| compound | space group | theory | calculated E_g,dir − E_g,fund (OT hybrid functional) [eV] |
|---|---|---|---|
| Al₂HgS₄ | P4̄2c, #112 | an optimally tuned hybrid (PBE-based, with a spin-orbit correction) | 0.18 |
| AlAs₄LiSi₂ | I4̄, #82 | an optimally tuned hybrid (PBE-based, with a spin-orbit correction) | 0.00 |